crystal  space group  case  theory  remark  result
first transition state of aqueous hydrolytic scission of the Si-Si bond in SiH(SiH3)2-SiH3, a silicon cluster model  -  6 further explicit waters, in pure water, associative path; at this point: Si-O forms and 2 H transfers  B3LYP-D4/C-PCM  -  Si-Si distance (bond to the leaving group) 2.343 Å; magnitude of the imaginary frequency 560 cm-1; Si-O distance (forming bond) 1.949 Å; angle between the forming bond and the bond to the leaving group 95 degrees
amorphous oxide of Ga and Zn in the atomic ratio 5:1  -  Ga atom (neighbours O at 1.80, 1.82 and 1.83 Å; H at 1.58 Å; nearest metal Ga at 3.06 Å; 1.58 Å from the defect) at an O vacancy with one H 4.0 Å away (charge +1; as H on metal; the missing O was bonded to 3 Ga; the metals nearest to the vacant site are Ga at 1.7 Å, Ga at 2.1 Å, Ga at 2.4 Å, Ga at 3.0 Å and Ga at 3.4 Å)  r2SCAN  not checked against measurements; a learned potential made the glass; includes a lasting rearrangement of the glass; without the cell's charged background, about 0.2 eV higher per unit of positive charge; with the core hole its sign may differ  initial-state Ga 1s binding-energy shift (relative to its element's mean in the defect-free film) 0.35 eV; initial-state Ga 1s binding-energy shift (relative to the same atom without the defect) 0.25 eV
homogeneous gas-phase protolytic reaction between AlH(CH3)2 and H2 producing AlH2(CH3) and CH4  -  -  transition-state theory with Eckart tunneling on PBE0-D3(BJ)//ωB97X-D3(BJ)  the same calculation in ωB97M-V missed its lab check on rates  log10 of the rate constant in cm³ molecule⁻¹ s⁻¹ (100 °C, high-pressure limit) -25.0; log10 of the rate constant in cm³ molecule⁻¹ s⁻¹ (200 °C, high-pressure limit) -22.4; log10 of the rate constant in cm³ molecule⁻¹ s⁻¹ (300 °C, high-pressure limit) -20.6; log10 of the rate constant in cm³ molecule⁻¹ s⁻¹ (400 °C, high-pressure limit) -19.3
amorphous Ga-Zn oxide (Ga:Zn = 1:2)  -  O atom (bonded to 1 Ga and 3 Zn; 2.94 Å from the defect) at an O vacancy holding two H (charge +2; as one H on metal and a hydroxyl; the missing O was bonded to 1 Ga and 3 Zn; nearest metals Zn at 1.7 Å, Zn at 2.0 Å, Zn at 2.9 Å, Ga at 3.0 Å and Zn at 3.1 Å)  HSE06 on r2SCAN geometries  such values missed their lab check; a learned potential made the glass; includes a lasting rearrangement of the glass  quadrupole coupling C_Q of ¹⁷O 4.70 MHz
bare W(110)  -  reaction SiH2Cl* → SiH2* + Cl* (further dissociation; following SiH2Cl2 → SiH2Cl* + Cl*; the grafted Si is bonded to three W of the surface), 1.13 nm² cell  RPBE//r2SCAN+rVV10  not checked against measurements  reaction energy -0.52 eV
S-modified Cu(110) (5.6 S nm⁻² added to the bare surface)  -  recoil ejection of S from the surface, kick along the outward normal to the S atom, which has 5 S-Cu bonds to the surface and is outermost, 0.72 nm² cell at 0 K, one trajectory after a recoil of 5.351 eV  r2SCAN molecular dynamics  -  greatest force pulling the S back 3.09 eV/Å; rise of the S at the greatest force 1.05 Å; angle of its flight from the normal (as the S comes clear) 0 degrees; kinetic energy of its lateral motion (as the S comes clear) 0.00 eV; kinetic energy of the slab (as the S comes clear) 0.22 eV; largest displacement in the slab (as the S comes clear) 0.31 Å
gaseous W(CO)5  -  name: pentacarbonyltungsten  binary-encounter-Bethe (BEB) theory on G0W0 levels//ωB97X-D3(BJ)  not checked against measurements  total electron-impact ionization cross section at 70 eV 21.0 Å²; total electron-impact ionization cross section at 100 eV 21.1 Å²; total electron-impact ionization cross section at 200 eV 17.6 Å²; total electron-impact ionization cross section at 500 eV 10.8 Å²; total electron-impact ionization cross section at 1000 eV 6.65 Å²
monoclinic IGZO  P2/m  Zn–vacancy complex (Zn(Ga)–v(O)), Ga and Zn ordered in rows, charge 0, spin 1/2, on the O site with 2 Ga and 2 Zn at a mean 1.99 Å, about Cs symmetry, nucleus: Zn with 4 O at 1.97 to 2.21 Å, with the most spin, mean of 2 alike  DD-PBE0 on HSE06 geometries  this charge is never the stable one  quadrupole coupling eQVzz/h of ⁶⁷Zn 26.3 MHz; net spin on the atom (in its Voronoi cell) 0.215 electrons